Calculations on a neutral vacant O site ($\mathrm{Va_{O}}$) in CaZnTi$_2$O$_6$ in R3, No. 146 with DFT (r2SCAN) yield a total magnetic moment difference (cell with one vacancy minus perfect cell) of 0.00 μ_B. Calculations on a neutral vacant Pb site ($\mathrm{Va_{Pb}}$) in Pb$_5$Bi$_4$ in C2/m, No. 12 with r2SCAN+rVV10 yield a total magnetic moment difference (cell with one vacancy minus perfect cell) of 0.00 μ_B. With DFT (r2SCAN), we obtain for a neutral S vacancy in Rb3SbS3 in P213 a total magnetic moment difference (cell with one vacancy minus perfect cell) of 0.00 μ_B. With DFT-PBEsol, we obtain for a neutral vacant O site ($\mathrm{Va_{O}}$) in monoclinic zinc tungstate a total magnetic moment difference (cell with one vacancy minus perfect cell) of 0.00 μ_B. With DFT (r2SCAN), we obtain for a neutral Pd vacancy in Pd3Ga7 in Im-3m a total magnetic moment difference (cell with one vacancy minus perfect cell) of 0.00 μ_B. With r2SCAN+rVV10, we obtain for a neutral vacant Se site ($\mathrm{Va_{Se}}$) in γ-Sr$_2$GeSe$_4$ a total magnetic moment difference (cell with one vacancy minus perfect cell) of 0.00 μ_B. With r2SCAN+rVV10, we obtain for a neutral vacant Ag site ($\mathrm{Va_{Ag}}$) in AgZn$_3$InS$_5$ in C222$_1$, No. 20 a total magnetic moment difference (cell with one vacancy minus perfect cell) of 0.00 μ_B. With DFT (r2SCAN), we obtain for a neutral Al vacancy in Gd3AlO6 in Cmc21 a total magnetic moment difference (cell with one vacancy minus perfect cell) of 1 μ_B. With r2SCAN+rVV10, we obtain for a neutral vacant Te site ($\mathrm{Va_{Te}}$) in Ag$_3$SbTe$_3$ in R$\bar{3}$, No. 148 a total magnetic moment difference (cell with one vacancy minus perfect cell) of 0.00 μ_B. Calculations on a neutral Te vacancy in Zn2GeTe4 in I-42m with r2SCAN+rVV10 yield a total magnetic moment difference (cell with one vacancy minus perfect cell) of 0.00 μ_B. With r2SCAN+rVV10, we obtain for a neutral vacant Ba site ($\mathrm{Va_{Ba}}$) in KBa$_4$Sb$_3$O in I4/mcm, No. 140 a total magnetic moment difference (cell with one vacancy minus perfect cell) of 1.92 μ_B. With DFT (r2SCAN), we obtain for a neutral vacant N site ($\mathrm{Va_{N}}$) in Mg$_2$InPN$_4$ in Pmn2$_1$, No. 31 a total magnetic moment difference (cell with one vacancy minus perfect cell) of 1 μ_B. Calculations on a neutral vacant N site ($\mathrm{Va_{N}}$) in Ti$_{16}$C$_5$N$_3$ in Cm, No. 8 with DFT (r2SCAN) yield a total magnetic moment difference (cell with one vacancy minus perfect cell) of 0.00 μ_B. With DFT (r2SCAN), we obtain for a neutral N vacancy in Hf7NbN8 in Fm-3m a total magnetic moment difference (cell with one vacancy minus perfect cell) of 0.00 μ_B. With DFT (r2SCAN), we obtain for a neutral vacant S site ($\mathrm{Va_{S}}$) in Tl$_2$CuNbS$_4$ in C2/c, No. 15 a total magnetic moment difference (cell with one vacancy minus perfect cell) of 0.00 μ_B. Calculations on a neutral vacant Al site ($\mathrm{Va_{Al}}$) in LaAu$_2$Al$_2$ in P4/nmm, No. 129 with DFT (r2SCAN) yield a total magnetic moment difference (cell with one vacancy minus perfect cell) of 0.00 μ_B. Calculations on a neutral S vacancy in Rb2Ag2HfS4 in C222 with r2SCAN+rVV10 yield a total magnetic moment difference (cell with one vacancy minus perfect cell) of 0.00 μ_B. Calculations on a neutral vacant Hg site ($\mathrm{Va_{Hg}}$) in Hg$_4$Se$_3$S in Pmn2$_1$, No. 31 with r2SCAN+rVV10 yield a total magnetic moment difference (cell with one vacancy minus perfect cell) of 0.00 μ_B. With DFT (r2SCAN), we obtain for a neutral vacant In site ($\mathrm{Va_{In}}$) in La$_3$InTe$_6$ in P2$_1$2$_1$2, No. 18 a total magnetic moment difference (cell with one vacancy minus perfect cell) of 1 μ_B. With DFT (r2SCAN), we obtain for a neutral Hf vacancy in Sr2Hf3O8 in C2/m a total magnetic moment difference (cell with one vacancy minus perfect cell) of 2 μ_B. Calculations on a neutral vacant Se site ($\mathrm{Va_{Se}}$) in ZrAsSe in Immm, No. 71 with r2SCAN+rVV10 yield a total magnetic moment difference (cell with one vacancy minus perfect cell) of 0.00 μ_B. Calculations on a neutral vacant In site ($\mathrm{Va_{In}}$) in RbInTe$_2$ in I4/mcm, No. 140 with DFT (r2SCAN) yield a total magnetic moment difference (cell with one vacancy minus perfect cell) of 1 μ_B. Calculations on a neutral Sr vacancy in Sr4Ag3In in Pmm2 with DFT (r2SCAN) yield a total magnetic moment difference (cell with one vacancy minus perfect cell) of 0.00 μ_B. Calculations on a neutral vacant Ag site ($\mathrm{Va_{Ag}}$) in SrAgTeF in P4/nmm, No. 129 with DFT (r2SCAN) yield a total magnetic moment difference (cell with one vacancy minus perfect cell) of 0.00 μ_B.